* thermal ALD cycle NiCl2 → purge → SiHCl3 → purge → H2 → purge for NiSi on the Ni/Si-terminated (111) surface of NiSi, doses: 10 Pa for 2 s then 100 Pa for 10 s then 100 Pa for 10 s, with 5 s purges: a mean-field microkinetic model on optB88-vdW//rev-vdW-DF2 (worse than guessing on published processes) (remark: this model missed its lab check; growth from the precursor alone may be false; self-limited growth; the amount may depend on the film's assumed reach) net Ni growth per cycle (300 °C) 14 atoms/nm², net Si growth per cycle (300 °C) 14 atoms/nm², net Ni growth per cycle (400 °C) 22 atoms/nm², net Si growth per cycle (400 °C) 18 atoms/nm²